Formula & Space group & Case & Method & Remark & Result \\
\hline
rhombohedral BaTiO$_3$ & R3m & $\mathrm{Ag_{Ti}}$ center & G0W0 from r2SCAN + r2SCAN relaxation energies & less sure for a partly filled d or f shell; a charge may not be stable; the host's gap is unsure; not converged with the cell's size; not checked against measurements & transition level above valence band (+1/0) 0.84 eV \\
adsorbate-free Si$_{0.5}$Ge$_{0.5}$(100) with p(2×2) dimer buckling & - & one impact of a neutral 50 eV Ar atom, incident along the normal, aimed at a point 0.1 Å from the middle of the widest gap between the top atoms, on a line that passes 0.51 Å from Ge 2.9 Å below the top and 1.52 Å from Ge 4.3 Å below the top, slab at 0 K, at the moment of the greatest force on the projectile & RPBE on r2SCAN geometries & not checked against measurements; one trajectory, not a mean & potential energy (relative to the slab at rest and the projectile far away) 29.38 eV \\
amorphous Ga2O3 & - & Ga atom (bonded to 4 O; 3.58 Å from the defect) at an O vacancy holding one H (charge -1; as H on metal; the missing O was bonded to 3 Ga; nearest metals Ga at 1.7 Å, Ga at 1.7 Å, Ga at 2.0 Å, Ga at 3.3 Å and Ga at 3.3 Å) & DFT-r2SCAN & not checked against measurements; a learned potential made the glass; metals trap two of the electrons; without the cell's charged background, about 0.2 eV higher per unit of positive charge; with the core hole its sign may differ & initial-state Ga 1s binding-energy shift (relative to its element's mean in the defect-free film) 0.01 eV; initial-state Ga 1s binding-energy shift (relative to the same atom without the defect) -0.15 eV \\
an extra Sn atom in hydrogenated amorphous silicon carbonitride (SiCN:H) with 21% H & - & charge 0, mean over cells & PBEsol on r2SCAN geometries & not checked against measurements; the glass is a bond-switching model; the guest binds to a flaw of the glass in some cells; a lower path may be missing; the glass settles at the lowest site, which raises the barrier & barrier to migrate 10 Å from its lowest site 3.00 eV \\
amorphous ternary oxide containing indium and zinc in a mole ratio of 5 to 1 & - & In atom (bonded to 6 O at 2.07 to 2.38 Å), defect-free, quenched sample 4 & r2SCAN with semicore states & such values missed their lab check, which had only other elements; a learned potential made the glass & quadrupole coupling C_Q of ¹¹⁵In 202 MHz \\
hydroxylated monoclinic HfO$_2$ ($\bar{1}$11) with terminal OH, bridging OH and H$_2$O densities of 2.3, 2.3 and 2.3 nm⁻² respectively & - & reaction O-H* + SiH3(NiPr2) → O-SiH3* + HNiPr2 (first ligand exchange), 1.31 nm² cell & r2SCAN+rVV10 & not checked against measurements & adsorption energy before reaction (negative if bound) -0.76 eV; reaction energy (from the separated reactants to the separated products) -0.37 eV; reaction energy (from the separated reactants to the separated products, at the best site found) -1.01 eV \\
tungsten carbide WC & P$\bar{6}$m2 & random substitution of tungsten by molybdenum, 11.8 per 100 lattice sites, or 24% of the W sites, atoms at rest, averaged over directions & PBEsol + Kubo-Greenwood & the extrapolation to zero broadening is over 20% unsure; unreliable and perhaps mostly an artifact, as the method gives even the perfect crystal a sizable resistivity; spin-orbit coupling, which is left out, could raise it; functionals differ widely on it & residual resistivity 3.4 μΩ cm; residual resistivity per defect concentration 0.29 μΩ cm per % of sites \\
elementary step CO$_2$* → CO* + O* on the O-precovered (17.0 per nm²) Si-terminated Mo$_3$Si(110) surface & - & 1.35 nm² cell & harmonic transition-state theory on r2SCAN+rVV10//rev-vdW-DF2 & the same calculation in rev-vdW-DF2 missed its lab check on clean surfaces' barriers; the surface itself rearranges; the layer rearranges into a lower form than its reference; an adsorbed state may be short-lived; the layer has a lower arrangement that the search missed; counts from the reactant's rearranged layer; the top may be too high, as its layer is in a higher form than the reactant's; the search may have missed a lower arrangement of the layer; may include a further rebuilding of the surface & log10 of the forward rate constant in s⁻¹ (200 °C) -5.6; log10 of the forward rate constant in s⁻¹ (300 °C) -2.4; log10 of the forward rate constant in s⁻¹ (400 °C) -0.2 \\
bare RuAl(110) & - & ordered monolayer of the phosphonic acid C6H7O3P (R-PO(OH)2 → RPO3H* + ½ H2, R = phenyl) & r2SCAN+rVV10 on rev-vdW-DF2 geometries & not checked against measurements; r2SCAN+rVV10's magnetism here may be an artefact; a small difference, which magnifies errors; at one density or more, a ring has leant over, and binds through its carbons & reaction energy per added molecule (on going from 3.19 to 3.99 per nm², negative if favourable) -1.4 eV \\
α-cristobalite SiO2(101) with 4.9 single silanols per nm² & - & Ga atom (in C2H6Ga; bonded to H and C, and to 2 O of the surface) of the adsorbed product of the step O-GaEt2* → O-GaHEt* + CH2=CH2 (earlier: GaEt3 binds at O-H and loses Et as C2H6), coverage 0.61 per nm² & r2SCAN+rVV10 & the product may have lower forms & bond length Ga-H 1.56 Å; bond length Ga-C 1.95 Å; shortest bond length Ga-O (to the surface) 1.84 Å; longest bond length Ga-O (to the surface) 2.19 Å; height above the adsorbate-free surface's top heavy atom 1.0 Å \\
4H-SiC & - & ($\mathrm{P_{Si}}$–$\mathrm{Mg_{Si}}$) defect complex, 4H polytype, charge +1, spin 1, on the quasi-cubic site of Si and the quasi-cubic site of Si, about C1 symmetry, nucleus: Si with 4 C at 1.85 to 1.89 Å, 3.77 Å from the atom with the most spin & DD-PBE0 on HSE06 geometries & the isotropic part lacks core polarization & isotropic ²⁹Si hyperfine coupling a 12.7 MHz; axial ²⁹Si hyperfine coupling b (A∥ = a + 2b) 0.23 MHz \\
W at an Al site of the metastable coincidence interface joining the (110) face of RuAl to the O-terminated (0001) face of α-quartz SiO$_2$ & - & one solute atom per 1.26 nm², matched at 10:6 surface cells, rotated by 0°, SiO2 strained by 1.1% and -1% & DFT-r2SCAN & this method missed its lab check; an idealized interface, with no sites tried inside the SiO2; the partner has distorted; the clean interface may be only metastable; may not be fully relaxed; the host has moments that may be an artifact; the interface was relaxed in a higher electronic state; the conductor would break within itself first; the fracture surfaces are metastable; the bare oxygen-rich face may have a lower form & Rice-Wang change in the work of separation per solute atom (negative if embrittling) (solute on the RuAl fracture surface) 0.08 eV; change in the work of separation per area (solute on the RuAl fracture surface) 0.01 J/m² \\
Ge(110) with every top Ge atom bearing a single H & - & etch step (*Ge)(*GeH)GeBr2 + Br(g) → (*Ge)GeBr3 + *GeH• (Br• breaking the Ge-Ge chain bond; once the site has reacted with 1 HBr), 1.36 nm² cell & r2SCAN+rVV10 & not checked against measurements; other bonds change too; without the halogen atom's spin-orbit coupling & reaction energy (from the separated reactants to the product) -1.69 eV \\
antipolar orthorhombic (Pbca) ZrO2 with Ge on 3.12% of the cation sites and Ce on 3.12% of the cation sites & - & stress-free, one quasi-random Zr30GeCeO64 cell & r2SCAN+rVV10 & not checked against measurements & energy relative to the polar Pca21 phase 4.4 meV per formula unit \\
ScAl intermetallic & Pm$\bar{3}$m & $\mathrm{Ru_{Al}}$ center, rich limits set by the pure elements or spontaneous vacancies, ignoring other compounds & DFT-r2SCAN & not checked against measurements & solution energy (Sc-rich, Ru from bulk Ru) -1.76 eV; solution energy (Al-rich, Ru from bulk Ru) -0.77 eV \\
2H-AlN & - & ($\mathrm{Ge_{Al}}$–$\mathrm{Be_{Al}}$) defect complex, charge +1, spin 1/2, about C1 symmetry, nucleus: Ge with 4 N at 1.87 to 1.88 Å, part of the defect, 3.75 Å from the atom with the most spin & r2SCAN on HSE06 geometries & the sign means little, as η is near 1 & quadrupole coupling eQVzz/h of ⁷³Ge -10.1 MHz \\
Ru & P63/mmc & C-H pair (interstitial C and interstitial H), 96-site supercell, 5.16 Å apart, sharing no host neighbours, C beside 6 Ru, H beside 6 Ru & DFT-r2SCAN & - & change in the relaxation volume on pairing 0.0 Å³; largest displacement of a host atom 0.11 Å; Bader charge of C -0.84 e; shortest C-Ru distance 1.99 Å; Bader charge of H -0.20 e; shortest H-Ru distance 1.93 Å \\
amorphous In-Ga-Zn oxide (In:Ga:Zn = 2:1:3) & - & In atom (with a share of the trapped electrons; neighbours O at 2.09, 2.11, 2.17, 2.29 and 2.49 Å; nearest metal In at 2.72 Å; 2.26 Å from the defect) at an O vacancy holding one H (charge -1; as H on metal; the missing O was bonded to 2 In and 2 Zn; nearest metals In at 1.4 Å, In at 2.3 Å, Zn at 2.4 Å, Zn at 3.1 Å and Zn at 3.1 Å) & LAK on r2SCAN geometries & such values missed their lab check, which had only other elements; a learned potential made the glass; it may ionize in a larger cell; metals trap two of the electrons, and in HSE06 such forms are almost never as stable as charge +1; the sign means little, as η is near 1 & quadrupole coupling C_Q of ¹¹⁵In 177 MHz; field-gradient asymmetry η 0.94 \\
transition state of the gas-phase oxygen transfer Rh(acac)(cod) + N2O → RhO(acac)(cod) + N2 & - & triplet path; acac: acetylacetonate, cod: 1,5-cyclooctadiene & ωB97X-D3(BJ) & - & N-O distance (breaking bond) 1.53 Å; N-O Mayer bond order (breaking bond) 0.70; Rh-O distance (forming bond) 2.15 Å; Rh-O Mayer bond order (forming bond) 0.69 \\
one H atom on free-standing monolayer h-BN with a single B vacancy whose 3 rim atoms are replaced by O & - & - & HSE06-D3(BJ) on r2SCAN+rVV10 geometries & r2SCAN+rVV10 missed the one such barrier measured; partly strain, at r2SCAN+rVV10's lattice constant & energy relative to the free atom (at the transition state for passing through) 1.26 eV; energy relative to ½ H2 (at the transition state for passing through) 3.52 eV; energy relative to an adatom on the pristine sheet (at the transition state for passing through) 1.29 eV \\
non-crystalline InGaZnO$_4$ formed by cooling at 270 kelvin per picosecond & - & O atom (bonded to 2 In and 1 Zn; 2.78 Å from the defect) at two interstitial H from a split H2 (charge 0; as one H on metal and a hydroxyl; the metals nearest to either H are Zn at 1.7 Å, In at 2.1 Å, Zn at 2.5 Å, Zn at 2.5 Å and In at 2.7 Å) & LAK on r2SCAN geometries & such values missed their lab check; a learned potential made the glass & quadrupole coupling C_Q of ¹⁷O 4.23 MHz \\
sinoite (Si$_2$N$_2$O) & - & $\mathrm{Hf_{i}}$ center, in the lowest form on its migration path & DFT-r2SCAN & not checked against measurements & relaxation volume (charge +2, Fermi level at the valence band top) 1.9 Å³; relaxation volume (charge +2, Fermi level at the conduction band bottom) 23.2 Å³ \\
aqueous cleavage of the Si-C bond of SiF$_3$-CH$_2$NH$_2$ (a cluster model of a low-k film, as made or after a plasma) by OH⁻ & - & 3 further explicit waters, etchant at 1 mol/L, an alternative to the lowest path found, associative path & DLPNO-CCSD(T)/CBS//B3LYP-D4 plus ωB97M-V/SMD solvation & this method missed its lab check & Gibbs energy barrier at 25 °C (largest rise from the reactants or any minimum reached first) 129.8 kJ/mol \\
zinc-blende CdTe & - & $\mathrm{Li_{i}}$ center & r2SCAN+rVV10 with HSE06 band edges & a lower state may be missing & highest stable charge 1 e; lowest stable charge 0.00 e \\